{"formula": "melt-quenched amorphous InGaZnO4 (quench rate 270 K/ps)", "case": "O atom (bonded to 3 In and 1 Zn; 3.82 Å from the defect) at interstitial H (charge +1; as a hydroxyl; nearest metals Ga at 2.4 Å, Zn at 2.5 Å, Zn at 2.6 Å, In at 2.9 Å and Zn at 2.9 Å)", "xc": "r2SCAN meta-GGA", "remark": "not checked against measurements; a learned potential made the glass; includes a lasting rearrangement of the glass; without the cell's charged background, about 0.2 eV higher per unit of positive charge; with the core hole its sign may differ", "O 1s binding energy shift without final-state effects, relative to the O average in the defect-free film [eV]": 0.31, "ΔE_B(O 1s, initial state) with respect to the same site in the defect-free cell [eV]": 0.09}